Computed values

Crystal & Symmetry & Functional & Remark & Result \\
\hline
AgKO & P4/nmm & GGA-PBEsol & doubtful: the cell is unstable against strain in DFT & second-order elastic constant C$_{11}$ -65.02 GPa; second-order elastic constant C$_{12}$ 204.5 GPa; second-order elastic constant C$_{13}$ 36.58 GPa; second-order elastic constant C$_{33}$ 75.37 GPa; second-order elastic constant C$_{44}$ 16.47 GPa \\
SnAgPdZr & F-43m & PET-MAD-S 1.6 (machine-learned potential) & - & second-order elastic constant C$_{11}$ 119.5 GPa; second-order elastic constant C$_{12}$ 120.9 GPa; second-order elastic constant C$_{44}$ 50.76 GPa \\
Mg3BAsO3 & P63/mmc & SevenNet-l3i5 (machine-learned potential) & - & second-order elastic constant C$_{11}$ 57.28 GPa; second-order elastic constant C$_{12}$ 189.3 GPa; second-order elastic constant C$_{13}$ 16.95 GPa; second-order elastic constant C$_{33}$ 88.50 GPa; second-order elastic constant C$_{44}$ 11.75 GPa \\
GaNiPdTi & F-43m & MACE-MPA-0 (machine-learned potential) & - & second-order elastic constant C$_{11}$ 142.2 GPa; second-order elastic constant C$_{12}$ 150.7 GPa; second-order elastic constant C$_{44}$ 62.93 GPa \\